| Crystal | System | Method | Remark | Activation barrier (from the adsorbed state) [eV] | Transition-state energy (relative to the separated reactants) [eV] |
|---|---|---|---|---|---|
| model SiOCH: methylated a-SiO₂, 2.8 Si-CH₃ nm⁻², 1.4 OH nm⁻² | reaction ethanedithiol → C2H5S2* + H* (by S-H scission, opening one of the surface's Si-O bonds; ethanedithiol = 1,2-ethanedithiol), 1.45 nm² of surface per supercell | ωB97M-V//r²SCAN+rVV10 | r2SCAN+rVV10 missed its lab check on barriers; one patch of a glass that a learned potential made; the slab may have a lower form | 1.62 | 0.80 |